First-principles data

Crystal	Symmetry	Case	Theory	Result
NbTaC	P3m1	(11-20) surface plane, 4.7-Å-thick slab	r2SCAN	calculated band gap 0.0 eV
thortveitite (scandium pyrosilicate)	C2/m	(110) surface plane, 15.2-Å-thick slab	HSE06	calculated direct band gap 6.184 eV